Computed values

Compound; Symmetry; Case; Functional; Remark; γ_surf [J m-2]
GdO; P-3m1; (0001) surface; r²SCAN+rVV10; -; 0.9
SnAgLa3S7; No. 173; (0001) surface; r²SCAN+rVV10; -; 0.9
AgCu2Hf3; No. 227; (100) surface; r2SCAN; -; 1.9
InLa2Ge2; No. 127; (210) surface; r²SCAN+rVV10; -; 1.0
zirconium monosilicide (ZrSi); No. 63; (010) surface; r2SCAN; -; 1.0
3R-copper aluminum oxide; -; (01-12) surface; r²SCAN+rVV10; -; 1.3
PtSbI; P21/m; (10-2) surface; r²SCAN+rVV10; -; 0.2
MgAl4As4Te; Pmn21; (010) surface; r²SCAN+rVV10; -; 0.5
CuBe3AlO5; R-3m; (01-12) surface; r²SCAN+U; -; 1.5
MgTlLiKSbSe4; No. 160; (0001) surface; r²SCAN+rVV10; -; 0.3
Ni2W3N; No. 213; (310) surface, ISPIN = 1; r2SCAN; -; 2.8
NbTi3LaN5; No. 59; (001) surface; PBEsol; -; 1.1
In5Ni2Zr4; No. 10; (001) surface, ISPIN = 1; r2SCAN; -; 1.3
Ti2VSnC2Sb; P3m1; (0001) surface; r2SCAN; -; 0.1
Sr19SiO20; No. 4; (100) surface; r2SCAN; -; 0.6
MgInAlSiO6; P21; (101) surface; r2SCAN; -; 1.3
MgBeO2; I-42d; (101) surface; r2SCAN; -; 1.6
Nb2Co3Ge; P63/mmc; (21-30) surface; r2SCAN; -; 2.5
MoO3-II; P21/m; (001) surface; PBEsol; -; 0.0
Cs3BiS4; Pnma; (021) surface; r2SCAN; -; 0.1
BPO4NH3; No. 143; (01-11) surface; r²SCAN+D4; may be polar; 1.1
Au7Cu11Si2; No. 8; (001) surface; r2SCAN; -; 1.2
Sn8Bi9Te9; No. 12; (100) surface; r²SCAN+rVV10; -; 0.3
LiLuHf4Zr15O39; P1; (001) surface; r2SCAN; -; 1.3
PdCs8I6; No. 225; (210) surface; r²SCAN+rVV10; -; 0.2
GaInTeO6; No. 150; (30-32) surface; r2SCAN; -; 1.4
Al3CuPN5; No. 4; (101) surface; r²SCAN+rVV10; -; 2.3
TiHf2O6; No. 14; (31-1) surface; r²SCAN+U; -; 1.1
CuAl2O4; I41/amd; (110) surface; r²SCAN+U; -; 1.4
NbNaSe2; No. 194; (0001) surface; r²SCAN+rVV10; may be polar; 1.1
Bi2Ba5O2; No. 62; (010) surface; r²SCAN+rVV10; -; 0.5
Be3Cu; No. 160; (02-21) surface; r2SCAN; -; 2.4